Calculated properties

Task: estimate the r2SCAN+rVV10 result for Al3Te4 (R-3m).
Answer: unscreened plasma energy of the conduction electrons 3.31 eV, unscreened plasma energy (minimum over polarisation directions) 1.21 eV, lowest plasmon energy 16.46 eV, onset of interband transitions 0.87 eV, solar absorptance of an opaque sample 62 % and visible transmittance T_vis at a film thickness of 10 nm 49 %

Q: What does DFT-r2SCAN give for Ru3Nd2Ge5 (Ibam)?
A: The unscreened plasma energy of the conduction electrons is 1.53 eV, the unscreened plasma energy (minimum over polarisation directions) is 0.97 eV, the lowest plasmon energy is 17.30 eV, the solar absorptance of an opaque sample is 51 %, the visible transmittance T_vis at a film thickness of 10 nm is 26 % and the width of the hyperbolic frequency range is 0.00 eV.

Task: estimate the DFT-r2SCAN result for V2ZrB4 (Immm).
Answer: unscreened plasma energy of the conduction electrons 3.20 eV, unscreened plasma energy (minimum over polarisation directions) 2.96 eV, lowest plasmon energy 22.50 eV, solar absorptance of an opaque sample 43 %, visible transmittance T_vis at a film thickness of 10 nm 23 % and width of the hyperbolic frequency range 0.00 eV

Task: estimate the DFT-r2SCAN result for Ni2Mg5Y4 (P2/m).
Answer: unscreened plasma energy of the conduction electrons 3.20 eV, unscreened plasma energy (minimum over polarisation directions) 2.97 eV, lowest plasmon energy 12.18 eV, plasmonic FOM (−Re ε/Im ε) at 633 nm 0.58, solar absorptance of an opaque sample 35 % and visible transmittance T_vis at a film thickness of 10 nm 36 %

Q: What does DFT-r2SCAN give for SnPd5La (P4/mmm)?
A: The unscreened plasma energy of the conduction electrons is 3.91 eV, the unscreened plasma energy (minimum over polarisation directions) is 3.57 eV, the lowest plasmon energy is 9.00 eV, the solar absorptance of an opaque sample is 47 %, the visible transmittance T_vis at a film thickness of 10 nm is 21 % and the width of the hyperbolic frequency range is 0.00 eV.

Q: What does DFT-r2SCAN give for Mg2LaGeN (Cmcm)?
A: The unscreened plasma energy of the conduction electrons is 1.59 eV, the unscreened plasma energy (minimum over polarisation directions) is 0.41 eV, the lowest plasmon energy is 13.49 eV, the solar absorptance of an opaque sample is 60 %, the visible transmittance T_vis at a film thickness of 10 nm is 29 % and the width of the hyperbolic frequency range is 0.24 eV.

Task: estimate the DFT-r2SCAN result for SnRh2Y (I4/mmm).
Answer: unscreened plasma energy of the conduction electrons 4.59 eV, unscreened plasma energy (minimum over polarisation directions) 2.59 eV, lowest plasmon energy 13.84 eV, plasmonic FOM (−Re ε/Im ε) at 633 nm 0.05, solar absorptance of an opaque sample 45 % and visible transmittance T_vis at a film thickness of 10 nm 30 %

Task: estimate the DFT-r2SCAN result for RhLa2Si (P21/m).
Answer: unscreened plasma energy of the conduction electrons 2.53 eV, unscreened plasma energy (minimum over polarisation directions) 2.03 eV, lowest plasmon energy 12.31 eV, solar absorptance of an opaque sample 49 %, visible transmittance T_vis at a film thickness of 10 nm 28 % and width of the hyperbolic frequency range 0.00 eV

Q: What does DFT-r2SCAN give for SrIrCuGe2 (I-4m2)?
A: The unscreened plasma energy of the conduction electrons is 4.95 eV, the unscreened plasma energy (minimum over polarisation directions) is 4.79 eV, the lowest plasmon energy is 14.84 eV, the plasmonic FOM (−Re ε/Im ε) at 633 nm is 0.34, the solar absorptance of an opaque sample is 44 % and the visible transmittance T_vis at a film thickness of 10 nm is 50 %.

Q: What does DFT-r2SCAN give for PdRuLaGe2 (I-4m2)?
A: The unscreened plasma energy of the conduction electrons is 3.87 eV, the unscreened plasma energy (minimum over polarisation directions) is 3.14 eV, the lowest plasmon energy is 14.24 eV, the plasmonic FOM (−Re ε/Im ε) at 633 nm is 0.18, the solar absorptance of an opaque sample is 47 % and the visible transmittance T_vis at a film thickness of 10 nm is 33 %.

Task: estimate the r2SCAN+rVV10 result for BiSnInSr (Pmmm).
Answer: unscreened plasma energy of the conduction electrons 6.42 eV, unscreened plasma energy (minimum over polarisation directions) 5.22 eV, lowest plasmon energy 11.67 eV, plasmonic FOM (−Re ε/Im ε) at 633 nm 0.97, solar absorptance of an opaque sample 23 % and visible transmittance T_vis at a film thickness of 10 nm 21 %

Q: What does DFT-r2SCAN give for BiPt9Y2 (P4/mmm)?
A: The unscreened plasma energy of the conduction electrons is 3.06 eV, the unscreened plasma energy (minimum over polarisation directions) is 2.86 eV, the lowest plasmon energy is 12.77 eV, the solar absorptance of an opaque sample is 43 %, the visible transmittance T_vis at a film thickness of 10 nm is 16 % and the width of the hyperbolic frequency range is 0.00 eV.

Task: estimate the DFT-r2SCAN result for Au3Na2Si2 (C2/m).
Answer: unscreened plasma energy of the conduction electrons 4.30 eV, unscreened plasma energy (minimum over polarisation directions) 2.89 eV, lowest plasmon energy 10.91 eV, solar absorptance of an opaque sample 47 %, visible transmittance T_vis at a film thickness of 10 nm 31 % and width of the hyperbolic frequency range 0.00 eV

Task: estimate the DFT-r2SCAN result for Nd3Pt7Sb4 (C2/m).
Answer: unscreened plasma energy of the conduction electrons 3.17 eV, unscreened plasma energy (minimum over polarisation directions) 2.32 eV, lowest plasmon energy 13.52 eV, solar absorptance of an opaque sample 47 %, visible transmittance T_vis at a film thickness of 10 nm 24 % and width of the hyperbolic frequency range 0.00 eV

Task: estimate the DFT-r2SCAN result for GaInCa (P63mc).
Answer: unscreened plasma energy of the conduction electrons 1.84 eV, unscreened plasma energy (minimum over polarisation directions) 1.33 eV, lowest plasmon energy 12.26 eV, solar absorptance of an opaque sample 41 %, visible transmittance T_vis at a film thickness of 10 nm 9 % and width of the hyperbolic frequency range 0.00 eV

Q: What does DFT-r2SCAN give for In2PdLa (Cmcm)?
A: The unscreened plasma energy of the conduction electrons is 3.28 eV, the unscreened plasma energy (minimum over polarisation directions) is 3.12 eV, the lowest plasmon energy is 12.06 eV, the plasmonic FOM (−Re ε/Im ε) at 633 nm is 0.07, the solar absorptance of an opaque sample is 43 % and the visible transmittance T_vis at a film thickness of 10 nm is 23 %.

Q: What does DFT-r2SCAN give for Zn5Au4Sr2 (Fmmm)?
A: The unscreened plasma energy of the conduction electrons is 4.93 eV, the unscreened plasma energy (minimum over polarisation directions) is 4.10 eV, the lowest plasmon energy is 8.32 eV, the plasmonic FOM (−Re ε/Im ε) at 633 nm is 0.73, the solar absorptance of an opaque sample is 32 % and the visible transmittance T_vis at a film thickness of 10 nm is 32 %.

Q: What does DFT-r2SCAN give for Pd2SbTe (P-6m2)?
A: The unscreened plasma energy of the conduction electrons is 5.53 eV, the unscreened plasma energy (minimum over polarisation directions) is 5.33 eV, the lowest plasmon energy is 16.77 eV, the plasmonic FOM (−Re ε/Im ε) at 633 nm is 0.87, the solar absorptance of an opaque sample is 29 % and the visible transmittance T_vis at a film thickness of 10 nm is 31 %.

Q: What does DFT-r2SCAN give for RhNbTa2 (Fm-3m)?
A: The unscreened plasma energy of the conduction electrons is 3.92 eV, the lowest plasmon energy is 11.23 eV, the solar absorptance of an opaque sample is 33 %, the visible transmittance T_vis at a film thickness of 10 nm is 8 % and the mean ε2 over 800–2500 nm (interband only, no Drude term) is 60.

Task: estimate the DFT-r2SCAN result for Ga4Cu3Hf2 (Cmce).
Answer: unscreened plasma energy of the conduction electrons 3.90 eV, unscreened plasma energy (minimum over polarisation directions) 3.15 eV, lowest plasmon energy 14.95 eV, plasmonic FOM (−Re ε/Im ε) at 633 nm 0.15, solar absorptance of an opaque sample 41 % and visible transmittance T_vis at a film thickness of 10 nm 26 %

Q: What does DFT-r2SCAN give for CuIrTi2 (P4/mmm)?
A: The unscreened plasma energy of the conduction electrons is 3.80 eV, the unscreened plasma energy (minimum over polarisation directions) is 3.65 eV, the lowest plasmon energy is 14.54 eV, the solar absorptance of an opaque sample is 45 %, the visible transmittance T_vis at a film thickness of 10 nm is 27 % and the width of the hyperbolic frequency range is 0.00 eV.

Q: What does DFT-r2SCAN give for Pt8YP2 (C2/m)?
A: The unscreened plasma energy of the conduction electrons is 3.72 eV, the unscreened plasma energy (minimum over polarisation directions) is 3.20 eV, the lowest plasmon energy is 19.69 eV, the plasmonic FOM (−Re ε/Im ε) at 633 nm is 0.13, the solar absorptance of an opaque sample is 40 % and the visible transmittance T_vis at a film thickness of 10 nm is 22 %.

Task: estimate the DFT-r2SCAN result for Ag2NdSi2 (I4/mmm).
Answer: unscreened plasma energy of the conduction electrons 4.49 eV, unscreened plasma energy (minimum over polarisation directions) 4.31 eV, lowest plasmon energy 14.47 eV, solar absorptance of an opaque sample 47 %, visible transmittance T_vis at a film thickness of 10 nm 31 % and width of the hyperbolic frequency range 0.00 eV

Task: estimate the DFT-r2SCAN result for Mo6Nb2Ti (P-1).
Answer: unscreened plasma energy of the conduction electrons 6.54 eV, unscreened plasma energy (minimum over polarisation directions) 5.55 eV, lowest plasmon energy 10.99 eV, plasmonic FOM (−Re ε/Im ε) at 633 nm 0.18, solar absorptance of an opaque sample 32 % and visible transmittance T_vis at a film thickness of 10 nm 15 %